First-principles data

[ωB97M-V/SMD//B3LYP-D4 with 12 explicit outer waters] [ScCl(OH)(H2O)4]⁺(aq), octahedral, singlet: total intrinsic atomic orbital charge on the outer waters = 0.41 e
[ωB97M-V/SMD//B3LYP-D4 with 12 explicit outer waters] [GeCl4(OH)(H2O)]⁻(aq), octahedral, singlet: total intrinsic atomic orbital charge on the outer waters = -0.04 e
[ωB97M-V/SMD//B3LYP-D4 with 12 explicit outer waters] [Si(C2H3O2)(OH)3](aq), tetrahedral, singlet, ligand bound by 1 carboxyl O; ligand, in any protonation state: acetate: total intrinsic atomic orbital charge on the outer waters = 0.14 e
[ωB97M-V/SMD//B3LYP-D4 with 12 explicit outer waters] [GeF(OH)3(H2O)](aq), trigonal bipyramidal, singlet: total intrinsic atomic orbital charge on the outer waters = 0.13 e
[ωB97M-V/SMD//B3LYP-D4 with 12 explicit outer waters] aqueous [WF6]⁻, octahedral, doublet: total intrinsic atomic orbital charge on the outer waters = -0.10 e
[ωB97M-V/SMD//B3LYP-D4 with 12 explicit outer waters] Cr(C6H5N3)(H2O)5³⁺ (aq), octahedral, quartet, ligand bound by 1 ring N, protonated at ring N; ligand, in any protonation state: benzotriazole: total intrinsic atomic orbital charge on the outer waters = 0.95 e
[ωB97M-V/SMD//B3LYP-D4 with 12 explicit outer waters] [IrCl(OH)(H2O)4]⁺(aq), octahedral, singlet: total intrinsic atomic orbital charge on the outer waters = 0.39 e
[ωB97M-V/SMD//B3LYP-D4 with 12 explicit outer waters] [Mg(C4H4O6)(H2O)5](aq), octahedral, singlet, ligand bound by 1 carboxyl O, protonated at alcohol O ×2; ligand, in any protonation state: L-tartrate: total intrinsic atomic orbital charge on the outer waters = -0.07 e
[ωB97M-V/SMD//B3LYP-D4 with 12 explicit outer waters] [Ru(H2PO4)2(H2O)4]⁺(aq), octahedral, doublet, ligand bound by 2 phosphoryl O, protonated at phosphoryl O ×4; ligand, in any protonation state: phosphate: total intrinsic atomic orbital charge on the outer waters = 0.63 e
[ωB97M-V/SMD//B3LYP-D4 with 12 explicit outer waters] [Ir(NH3)5(H2O)]⁴⁺ ion in water, octahedral, doublet: total intrinsic atomic orbital charge on the outer waters = 0.86 e
[ωB97M-V/SMD//B3LYP-D4 with 12 explicit outer waters] aqueous species Zn(NH2OH)(H2O)5²⁺, octahedral, singlet, ligand bound by 1 amine N, protonated at O on N; ligand, in any protonation state: hydroxylamine: total intrinsic atomic orbital charge on the outer waters = 0.47 e
[ωB97M-V/SMD//B3LYP-D4 with 12 explicit outer waters] [Ga(C2H4NO2)2(H2O)2]⁺(aq), octahedral, singlet, ligand bound by 2 amine N and 2 carboxyl O; ligand, in any protonation state: glycinate: total intrinsic atomic orbital charge on the outer waters = 0.27 e